First-principles data

With transition-state theory on optB88-vdW//r2SCAN+rVV10, we obtain for the reaction O-H* + RuCp2 → O-Ru(C5H5)* + CpH (RuCp2 = bis(cyclopentadienyl)ruthenium) at a full inhibitor layer of acetic acid (bound by AcOH + OH* → C2H3O2* + H2O; 3.4 per nm²) on amorphous SiO₂ surface bearing 4.1 OH groups per nm² (1.45 nm² cell, gas at 10 Pa) (remark: not checked against measurements; an unconfirmed saddle; one patch of a glass that a learned potential made; the slab has a lower form; with estimated vibrations) an Arrhenius Ea of the reaction from the adsorbed state at 250 °C of 3.10 eV, a log k (base 10, k in s⁻¹) for the surface reaction from the adsorbed state at 250 °C of -18.3, a log10 of the backward rate constant (s⁻¹) at 250 °C of 4.8 and a log10 of the reactive sticking coefficient at 250 °C of -27.4.

With transition-state theory on optB88-vdW//r2SCAN+rVV10, we obtain for the reaction N-H* + MoCl5 → N-MoCl4* + HCl at a full inhibitor layer of butanoic acid (bound by nPrCOOH + NH2* → C4H7O2* + NH3; 4.3 per nm²) on a-Si₃N₄ surface bearing 4.3 NH₂ groups and 4.3 NH groups per nm² (1.16 nm² cell, gas at 10 Pa) (remark: not checked against measurements; from a constrained structure, not a true saddle; its edge-sharing tetrahedra may be unusually reactive; its electronic state is in doubt; one patch of a glass that a learned potential made; the slab has a lower form; with estimated vibrations) an Arrhenius Ea of the reaction from the adsorbed state at 400 °C of 1.89 eV and a log k (base 10, k in s⁻¹) for the surface reaction from the adsorbed state at 400 °C of -3.5.

Calculations on the reaction RuCp2 → C10H9Ru* + H* (by C-H scission; RuCp2 = bis(cyclopentadienyl)ruthenium) at a full inhibitor layer of 3-hexyne (bound by hexyne → C6H9* + ½ H2; 3.2 per nm²), less one molecule per cell, on bare Ru(0001) (1.57 nm² cell, gas at 10 Pa) with transition-state theory on r2SCAN+rVV10 (remark: not checked against measurements; an unconfirmed saddle; with estimated vibrations) yield an Arrhenius Ea of the reaction from the adsorbed state at 250 °C of 0.95 eV, a log10 of the prefactor of the reaction from the adsorbed state in s⁻¹ at 250 °C of 12.1, a log k (base 10, k in s⁻¹) for the surface reaction from the adsorbed state at 250 °C of 2.9, a log10 of the backward rate constant (s⁻¹) at 250 °C of 8.5 and a log10 of the reactive sticking coefficient at 250 °C of -8.8.

Calculations on the reaction HfCl4 → HfCl3* + Cl* at a full inhibitor layer of pyrrole (bound by pyrrole → C4H4N* + ½ H2; 4.0 per nm²), less one molecule per cell, on bare Cu(111) (1.48 nm² cell, gas at 10 Pa) with transition-state theory on r2SCAN+rVV10 (remark: not checked against measurements; an unconfirmed saddle; the inhibitors move aside, over an unknown barrier; with estimated vibrations) yield an Arrhenius Ea of the reaction from the adsorbed state at 250 °C of 1.13 eV, a log10 of the prefactor of the reaction from the adsorbed state in s⁻¹ at 250 °C of 13.1, a log k (base 10, k in s⁻¹) for the surface reaction from the adsorbed state at 250 °C of 2.2, a log10 of the backward rate constant (s⁻¹) at 250 °C of 5.0 and a log10 of the forward rate per site in s⁻¹ at 250 °C, ignoring the reverse reaction of 2.2.

With transition-state theory on r2SCAN+rVV10, we obtain for the reaction HfCp(NMe2)3 → C11H22HfN3* + H* (by C-H scission; HfCp(NMe2)3 = (cyclopentadienyl)tris(dimethylamido)hafnium) at a full inhibitor layer of benzaldehyde (bound by benzaldehyde → C7H5O* + ½ H2; 2.0 per nm²) on bare W(110) (1.48 nm² cell, gas at 10 Pa) (remark: not checked against measurements; an unconfirmed saddle; with estimated vibrations) an Arrhenius Ea of the reaction from the adsorbed state at 250 °C of 0.72 eV, a log10 of the prefactor of the reaction from the adsorbed state in s⁻¹ at 250 °C of 8.2, a log k (base 10, k in s⁻¹) for the surface reaction from the adsorbed state at 250 °C of 1.3 and a log10 of the reactive sticking coefficient at 250 °C of -9.3.

With transition-state theory on r2SCAN+rVV10, we obtain for the reaction pyridine → C5H4N* + H* (by C-H scission) on TiN(111), with a full layer of O in the places of the next N, and H on one O in three (0.93 nm² cell, gas at 10 Pa) (remark: this method missed its lab check on sticking probabilities; from a constrained structure, not a true saddle; with estimated vibrations) an Arrhenius Ea of the reaction from the adsorbed state at 250 °C of 3.75 eV, a log10 of the prefactor of the reaction from the adsorbed state in s⁻¹ at 250 °C of 12.3, a log k (base 10, k in s⁻¹) for the surface reaction from the adsorbed state at 250 °C of -23.8, a log10 of the backward rate constant (s⁻¹) at 250 °C of -4.7 and a log10 of the reactive sticking coefficient at 250 °C of -33.1.

Calculations on the reaction [C6H5N]H* + Hf(NMe2)4 → [C6H5N]Hf(NMe2)3* + HNMe2 (Hf(NMe2)4 = tetrakis(dimethylamido)hafnium) at a full inhibitor layer of aniline (bound by aniline + OH* → C6H6N* + H2O; 4.5 per nm²), less one molecule per cell, on amorphous Al₂O₃ surface bearing 7.2 OH groups per nm² (1.11 nm² cell, gas at 10 Pa) with transition-state theory on rev-vdW-DF2//r2SCAN+rVV10 (remark: not checked against measurements; one patch of a glass that a learned potential made; the slab has a lower form; with estimated vibrations) yield an Arrhenius Ea of the reaction from the adsorbed state at 250 °C of 1.85 eV, a log k (base 10, k in s⁻¹) for the surface reaction from the adsorbed state at 250 °C of -8.9, a log10 of the backward rate constant (s⁻¹) at 250 °C of 9.9 and a log10 of the reactive sticking coefficient at 250 °C of -23.1.

With transition-state theory on optB88-vdW//r2SCAN+rVV10, we obtain for the reaction O-H* + SiH3Me → O-SiH2Me* + H2 (SiH3Me = methylsilane) on amorphous HfO2 with 6.7 OH per nm² (1.19 nm² cell, gas at 10 Pa) (remark: r2SCAN+rVV10 missed its lab check on sticking probabilities; one patch of a glass that a learned potential made; other bonds change too) an Arrhenius Ea of the reaction from the adsorbed state at 250 °C of 0.64 eV, a log k (base 10, k in s⁻¹) for the surface reaction from the adsorbed state at 250 °C of 4.8, a log10 of the backward rate constant (s⁻¹) at 250 °C of 1.0 and a log10 of the reactive sticking coefficient at 250 °C of -5.7.

With transition-state theory on r2SCAN+rVV10, we obtain for the reaction O-H* + MoO2Cl2 → O-MoO2Cl* + HCl on amorphous TiO₂ surface bearing 4.1 OH groups per nm² (1.46 nm² cell, gas at 10 Pa) (remark: this method missed its lab check on sticking probabilities; a higher saddle may lie on the way; one patch of a glass that a learned potential made) an Arrhenius Ea of the reaction from the adsorbed state at 250 °C of 0.39 eV, a log10 of the prefactor of the reaction from the adsorbed state in s⁻¹ at 250 °C of 13.5, a log k (base 10, k in s⁻¹) for the surface reaction from the adsorbed state at 250 °C of 9.8, a log10 of the backward rate constant (s⁻¹) at 250 °C of 10.9 and a log10 of the reactive sticking coefficient at 250 °C of 0.0.